Calculated properties

crystal; space group; theory; remark; result
hexagonal BaHOI; #186; LAK; -; hole effective mass (harmonic mean over directions) 1.202 mₑ
tetragonal Ti8Ru3Ag; #123; SCAN+rVV10; doubtful: it includes the strain energy of another functional's geometry; ΔE_f -0.5 eV/atom
hexagonal HfTiGe; #189; PET-MAD-S 1.6 (machine-learned potential); -; "VRH shear modulus G 68.13 GPa; polycrystalline Young's modulus (Hill) 171.8 GPa; elastic constant C11 213.4 GPa; elastic constant C12 74.50 GPa; elastic constant C13 88.45 GPa; elastic constant C33 155.8 GPa"
rhombohedral Zr2Ti2C3N; #166; TPSS; -; calculated band gap 0.0 eV